First-principles data

formula, case, theory, remark, result
native copper oxide modeled as Cu₂O(100) with 5.6 bridging OH nm⁻², "reaction [C4H9S]* + Ru(tmm)(CO)3 → [C4H9S]Ru(tmm)(CO)2* + CO (Ru(tmm)(CO)3 = tricarbonyl(trimethylenemethane)ruthenium) at a full inhibitor layer of butanethiol (bound by BuSH + OH* → C4H9S* + H2O; 5.6 per nm²), less one molecule per cell,, 1.43 nm² cell, gas at 10 Pa", transition-state theory on HSE06-D3(BJ)//r²SCAN+rVV10, "not checked against measurements; from a constrained structure, not a true saddle; with estimated vibrations", decadic logarithm of the rate coefficient in s⁻¹ for reaction out of the adsorbed state at 250 °C -30.4
gas-phase dissociative ionization e⁻ + 1-C6H12 → CH2CHCH2CH2⁺ (rearranged) + C2H5 + 2 e⁻, parent molecule: 1-hexene, B2GP-PLYP-D3(BJ)//ωB97X-D3(BJ), this method's mean absolute error is over its lab check's limit, 0 K thermochemical threshold energy 10.19 eV
"loss of one F atom from adsorbed SiF₃ to the Ir(211) surface, leaving SiF₂* and F*", -, rev-vdW-DF2, -, "breaking F-Si bond distance at the TS 2.42 Å; magnitude of the TS imaginary frequency with the slab atoms held fixed 134 cm^-1; q_ads(TS), net Bader charge 0.13 e; ZPE correction to the forward barrier -0.03 eV"
hexagonal BN, "hydrogen interstitial (Hᵢ), at the measured lattice, charge 0, spin 1/2, about C3v symmetry, nucleus: N with 3 B at 1.45 Å, 2.0 Å from the atom with the most spin", PBEsol on HSE06 geometries, this charge is never the stable one, isotropic hyperfine parameter A_iso of ¹⁴N 12.2 MHz; b(¹⁴N) in A∥ = a + 2b 4.26 MHz; e²Qq/h (¹⁴N) 0.49 MHz; integrated spin magnetization in the atom's Voronoi volume 0.078 electrons